Simulation summary

tetragonal HfZr2Cu (space group P4/mmm), neutral Zr self-interstitial, 32-atom cell, from the pure elements by DFT-r2SCAN -> formation enthalpy 3.56 eV
tetragonal Ba2CdSe2F2 (space group P-4m2), neutral Ba self-interstitial, 28-atom cell, from the pure elements by MS-B86bl (remark: doubtful: it includes the strain energy of another functional's geometry) -> formation enthalpy 0.51 eV
tetragonal Ag3Cu (space group P4/nmm), neutral Ag vacancy (site 2 of 3), 32-atom cell, Cu-rich by DFT-r2SCAN -> formation enthalpy 0.84 eV
hexagonal Au5Cu (space group P-62m), neutral O at an interstitial site, 36-atom cell, Cu-rich by DFT-HSE06 (remark: doubtful: it includes the strain energy of another functional's geometry) -> formation enthalpy 1.53 eV
YNiCuSi2 (space group I-4m2), neutral Cu-on-Ni antisite, 25-atom cell, from the pure elements by DFT-PBEsol -> formation enthalpy 0.56 eV
tetragonal NbIn (space group I4/mmm), neutral N at an interstitial site, 24-atom cell, Nb-rich by r2SCAN+SOC (remark: doubtful: it includes the strain energy of another functional's geometry) -> formation enthalpy -0.85 eV
monoclinic SnZr2MoS8 (space group C2/m), neutral S vacancy (next to 1 Sn and 2 Zr), 24-atom cell, from the pure elements by MACE-MPA-0 (machine-learned potential) -> formation enthalpy 1.40 eV
Ga7AlAs7Sb (space group R3m), neutral Sb-on-As antisite (site 3 of 7), 48-atom cell, from the pure elements by r2SCAN+rVV10 (remark: doubtful: it includes the strain energy of another functional's geometry) -> formation enthalpy 0.82 eV
orthorhombic La2YNi (space group Pnma), neutral La-on-Y antisite defect, 32-atom cell, from the pure elements by DFT-PBEsol -> formation enthalpy 0.00 eV
Mn6B2Si (space group Immm), neutral Si vacancy (10-fold site), 36-atom cell, from the pure elements by MACE-MPA-0 (machine-learned potential) -> formation enthalpy 1.89 eV
Ta4V3 (space group P6/mmm), neutral V vacancy, 28-atom cell, V-rich by DFT-HSE06 (remark: doubtful: it includes the strain energy of another functional's geometry) -> formation enthalpy 3.24 eV
monoclinic Hf2Zr3C2N3 (space group Cm), neutral Zr-on-Hf antisite defect (next to 6 N), 30-atom cell, from the pure elements by DFT-HSE06 (remark: doubtful: it includes the strain energy of another functional's geometry) -> formation enthalpy -0.16 eV
orthorhombic AsS (arsenic monosulfide) (space group P2_12_12_1), neutral As self-interstitial, 32-atom cell, As-rich by DFT (LDA) (remark: doubtful: it includes the strain energy of another functional's geometry) -> formation enthalpy 0.51 eV
rhombohedral CaPd4Ga2Al (space group R-3m), neutral Al-on-Ga antisite defect, 32-atom cell, from the pure elements by SevenNet-0 (machine-learned potential) -> formation enthalpy -0.11 eV
cubic HfMn4In (space group F-43m), neutral In-on-Hf antisite defect, 24-atom cell, from the pure elements by DFT-PBEsol -> formation enthalpy 2.39 eV
LaIrAl6 (space group P4/mmm), neutral Ir vacancy, 32-atom cell, from the pure elements by DFT-r2SCAN -> formation enthalpy 3.78 eV
Na2NiH4 (space group I4/mmm), neutral Li interstitial, 35-atom cell, from the pure elements by DFT-r2SCAN -> formation enthalpy 1.39 eV
triclinic Ga6AlAs4Sb3 (space group P1), neutral Ga-on-As antisite defect (site 3 of 4), 28-atom cell, from the pure elements by PET-OMat-S (machine-learned potential) -> formation enthalpy 1.51 eV
Fe4Co3Ni (space group R-3m), neutral Co vacancy (site 2 of 2), 32-atom cell, from the pure elements by DFT-r2SCAN -> formation enthalpy 1.66 eV
tetragonal TaPd9Zn2 (space group P4/mmm), neutral Pd-on-Ta antisite defect, 48-atom cell, from the pure elements by DFT-r2SCAN -> formation enthalpy 2.34 eV
monoclinic YFe2O4 (space group C2/m), neutral Fe self-interstitial, 28-atom cell, from the pure elements by DFT-r2SCAN -> formation enthalpy 2.29 eV
tetragonal K2Sc2Bi2Se (space group I4/mmm), neutral Sc vacancy, 35-atom cell, from the pure elements by DFT-r2SCAN (remark: doubtful: the cell, or its vacuum, may be too small for this result) -> formation enthalpy 2.14 eV
rhombohedral ordered Hf0.5Zr0.5Ge (space group R-3m), neutral Hf vacancy, 52-atom cell, from the pure elements by DFT-HSE06 (remark: doubtful: it includes the strain energy of another functional's geometry) -> formation enthalpy 4.58 eV
orthorhombic ordered In0.4Ga0.6As0.2Sb0.8 (space group Imm2), neutral In vacancy (next to 2 As and 2 Sb), 30-atom cell, from the pure elements by DFT-r2SCAN -> formation enthalpy 2.82 eV
tetragonal SrZnSbF (space group P4/nmm), neutral O at an interstitial site, 32-atom cell, from the pure elements by DFT (LDA) (remark: doubtful: it includes the strain energy of another functional's geometry) -> formation enthalpy -2.73 eV
rhombohedral RbZn4P3 (space group R-3m), neutral P vacancy (4-fold site), 32-atom cell, from the pure elements by GAM (remark: doubtful: it includes the strain energy of another functional's geometry) -> formation enthalpy 1.69 eV
trigonal ordered Mg0.375Hg0.125Zn0.5Te (space group P3m1), neutral Zn vacancy (site 1 of 4), 48-atom cell, from the pure elements by DFT-r2SCAN -> formation enthalpy 2.90 eV
monoclinic UPb2TeO8 (space group P2_1/c), neutral Pb vacancy, 24-atom cell, from the pure elements by DFT-HSE06 (remark: doubtful: it includes the strain energy of another functional's geometry) -> formation enthalpy 5.28 eV
tetragonal CsRu2As2 (space group I4/mmm), neutral O at an interstitial site, 25-atom cell, from the pure elements by r2SCAN+rVV10 -> formation enthalpy -2.16 eV
monoclinic V4Mo5 (space group C2/m), neutral Mo vacancy (site 2 of 3), 36-atom cell, V-rich by r2SCAN+rVV10 -> formation enthalpy 3.81 eV
monoclinic Sc5AsTe5 (space group C2/m), neutral Te vacancy (site 3 of 3), 33-atom cell, from the pure elements by DFT-r2SCAN -> formation enthalpy 3.77 eV
tetragonal SrCuGaN (space group P4/nmm), neutral Sr vacancy, 32-atom cell, from the pure elements by DFT-HSE06 (remark: doubtful: it includes the strain energy of another functional's geometry) -> formation enthalpy 4.01 eV